Computed values

1. Hf₄PbC₂As (space group P6̄m2): r²SCAN mean density of states in a window of roughly ±0.2 eV centred on EF 0.261 states/eV per atom
2. IrCo5 (space group P-62m), +2.4% shear strain between [1-100] and [0001]: vdW-DF-C09 mean density of states in a window of roughly ±0.2 eV centred on EF 1.345 states/eV per atom, electron spin polarization in an energy window around EF 2.23 %, largest single-site spin moment (m_max) 1.589 μB
3. InBiS2 (space group R-3m), +0.8% biaxial strain in the (0001) plane: LDA (VWN) mean density of states in a window of roughly ±0.2 eV centred on EF 0.148 states/eV per atom
4. Pd3Sb (space group Pm-3m): HSE06 mean density of states in a window of roughly ±0.2 eV centred on EF 0.592 states/eV per atom, ⟨vF⟩ 5.572 10⁵ m/s
5. MgCuZn₂O₄ (space group I4̄2m), pressure: 6 GPa: PBEsol mean density of states in a window of roughly ±0.2 eV centred on EF 0.614 states/eV per atom, electron spin polarization in an energy window around EF -94.44 %, largest single-site spin moment (m_max) 0.558 μB
6. Ga2In2As3Sb (space group P3m1): LDA mean density of states in a window of roughly ±0.2 eV centred on EF 0.032 states/eV per atom
7. Cu₆MgGe (space group P4/mmm): PBEsol mean density of states in a window of roughly ±0.2 eV centred on EF 0.327 states/eV per atom, Voigt–Reuss–Hill shear modulus 42.18 GPa, isotropic Young's modulus in the Voigt–Reuss–Hill (VRH) scheme 114.2 GPa, elastic constant C11 165.3 GPa, elastic constant C12 103.1 GPa, elastic constant C13 122.7 GPa
8. IrCu₂Al₄ (space group Cmmm), pressure: 3 GPa: v2-sregTM mean density of states in a window of roughly ±0.2 eV centred on EF 0.242 states/eV per atom
9. CaNi2Sb2 (space group P4/nmm): r²SCAN mean density of states in a window of roughly ±0.2 eV centred on EF 0.529 states/eV per atom, relative energy E_rel (reference: I4/mmm structure) -20.08 meV atom⁻¹
10. InTe (space group Fm3̄m), uniaxial strain ∥ [111]: -1.2%: r²SCAN mean density of states in a window of roughly ±0.2 eV centred on EF 0.477 states/eV per atom, ⟨vF⟩ 9.519 10⁵ m/s, strain energy Es 0.608 meV atom⁻¹, σ (uniaxial, tension positive) -0.510 GPa
11. Sr4GaSi3 (space group Pmm2), -0.5% uniaxial strain along [001]: MS-B86bl mean density of states in a window of roughly ±0.2 eV centred on EF 0.278 states/eV per atom
12. Zr₂AgAuCd₄ (space group Amm2): PBEsol mean density of states in a window of roughly ±0.2 eV centred on EF 0.531 states/eV per atom